Computed values

tetragonal lead(II) tungstate, temperature: 900, bands: hse06, carriers: electrons, doping: 19 | strained cells' stresses (r2SCAN+U) | longitudinal modulus used as AMSET input 111 GPa